Q: What does r²SCAN+U give for LiV6O13 in C2/m?
A: The plasma frequency ω_p is 0.73 eV, the square root of the mean-square Fermi velocity is 1.56 ×10⁵ m/s, the interconnect figure of merit ρλ is 172 ×10⁻¹⁶ Ω m², the minimum plasma frequency is 0.07 eV, the ω_p,max is 1.24 eV and the resistivity × MFP along the best axis is 61.4 ×10⁻¹⁶ Ω m².

Q: What does r²SCAN+U give for tetragonal F5FeNaORb2 in #107?
A: The net magnetic moment μ is 0.00 μB/atom.

Q: What does DFT (r2SCAN) give for monoclinic GeIrO5Sr in #15?
A: The Ge quadrupolar coupling magnitude is 10.5 MHz and the highest Ge NQR frequency is 1.74 MHz.

Task: estimate the r²SCAN shifted to the HSE06 gap+SOC result for cubic AgCs2F6Ir in #225.
Answer: n(0) 1.68, optical permittivity ε_opt 2.81, n(589 nm) 1.70, Abbe value 44, E_onset (direct absorption, α = 1/μm) 4.37 eV and calculated offset of the absorption onset above the band gap 1.12 eV

Q: What does r²SCAN+rVV10 give for LaY2AcSe4 in P2/m?
A: The ρλ figure of merit along the worst transport axis is 15.8 ×10⁻¹⁶ Ω m².

Q: What does r²SCAN+U give for Li6CrO5Br in I-4m2?
A: The electron effective mass is 3.80 m_0.

Task: estimate the DFT (r2SCAN) result for ScCu8 in I4/mmm.
Answer: wavelength of the reflectance dip 500 nm and minimum reflectance of the dip 45 %

Q: What does DFT (r2SCAN) give for Y-124 (Ba2Cu4O8Y)?
A: The absorption cross section per unit volume of a small sphere in water from 400 to 700 nm is 25 μm²/μm³ and the absorption cross section per unit volume of a small sphere in water from 700 to 1350 nm is 10 μm²/μm³.